Simulation summary

| crystal | case | functional | remark | result |
|---|---|---|---|---|
| bare Ru(0001) slab | reaction Ru(chd)(CO)3 → Ru(chd)(CO)2* + CO* (Ru(chd)(CO)3 = tricarbonyl(1,3-cyclohexadiene)ruthenium) at a full inhibitor layer of trimethoxy(propyl)silane (bound by Si(nPr)(OMe)3 → SiC6H15O3* + ½ H2; 1.9 per nm²), less one molecule per cell,, 1.57 nm² of surface per supercell | optB88-vdW//r2SCAN+rVV10 | not checked against measurements | reaction energy before product desorption, relative to the separated reactants -3.73 eV |
| the reaction MoO2Cl2* + AlH3* → AlH3Cl* + MoO2Cl* on Mo(110) | - | optB88-vdW//rev-vdW-DF2 | this method puts whole depositions too far uphill; a bond is so stretched that an adsorbate may be little more than its pieces | reaction energy with each species adsorbed separately 0.10 eV |